DFT results

| Formula | Case | Functional | Remark | Infrared intensity I⊥ (per cell, field perpendicular to the surface plane) [km/mol] |
|---|---|---|---|---|
| bare α-quartz SiO2(0001), closed by siloxane bridges | band of the symmetric N-C stretch of CH3 bonded to N (mixed with the rock of CH3 bonded to N; Si-N stretch of N bonded to two C and Si; one mode per cell) at the reacting site after the step SiMe3(NMe2) → SiMe3* + NMe2*, 1.4 nm² cell | r2SCAN+rVV10 | not checked against measurements; the product may have lower forms | 43 |